Calculated properties

Crystal & Space group & Method & Result \\
\hline
V-Fe-Co compound V$_6$Fe$_5$Co & #71 & r²SCAN & modulus of rigidity 88.4 GPa; Young's modulus (Y) 216 GPa; lateral contraction ratio ν 0.22; theoretical density 7.16 g/cm^3; bulk modulus (K) 129 GPa; elastic anisotropy index Aᵁ 0.17 \\
barium indium ruthenium oxide Ba$_3$InRu$_2$O$_9$ & #164 & r²SCAN & g(E$_F$) 0.20 per eV per atom \\
zirconium nickel arsenide ZrNiAs & #62 & r²SCAN & ΔE$_f$ -0.96 eV/atom \\
mercury protactinium chloride HgPaCl$_2$ & #166 & r²SCAN+rVV10 & mean atomic volume 26.8 Å3/atom \\